First-principles data

Cu 2-atom cluster on α-cristobalite SiO2(101) with 4.9 Cl per square nanometre, lowest-lying isomer found, unreacted with the support by r²SCAN+rVV10 (remark: this method missed its lab check) -> binding energy per atom against isolated adatoms (positive if bound) 1.37 eV, energy to detach one atom as an isolated adatom 2.75 eV, energy per atom relative to the bulk metal 2.47 eV, binding energy per atom against free atoms (positive if bound) 1.67 eV
reaction Ti(N(CH3)2)3(Cp)* → Ti(N(CH3)2)2(Cp)* + N(CH3)2* on Si-terminated C54-TiSi2(111) by optB88-vdW//rev-vdW-DF2 (remark: this method puts whole depositions too far uphill) -> reaction energy (each species adsorbed separately) -0.89 eV
low-density a-InGaZnO4 (ρ = 4.75 g/cm³), H atom (neighbours In at 1.79 Å (which has 4 O), In at 2.13 Å (5 O); nearest O at 2.63 and 2.78 Å) at an O vacancy holding two H (charge 0; as two H on metals; the missing O was bonded to 2 In, 1 Ga and 1 Zn; nearest metals In at 2.0 Å, Ga at 2.3 Å, In at 2.5 Å, Zn at 2.5 Å and Zn at 3.4 Å) by HSE06 on r²SCAN geometries (remark: such values missed their lab check, which had only other elements; a learned potential made the glass) -> quadrupole coupling C_Q of ²H 0.059 MHz, field-gradient asymmetry η 0.24
aqueous cleavage of the Ge-H bond of GeH(GeH3)2-H (a cluster model of germanium) by HF with H3O⁺, direct reaction with 1 M pre-associated etchant without forming an adduct, 3 extra explicit solvent waters by ωB97M-V/C-PCM//B3LYP-D4 (remark: this method missed its lab check; ωB97M-V's barriers for Ge and SiGe are far above those from measured etch rates) -> Gibbs energy barrier at 25 °C (largest rise from the reactants or any minimum reached first) 148.6 kJ/mol, log10 of the Eyring rate per bond in s⁻¹ (25 °C, 1 mol/L of preassociated etchant) -13.2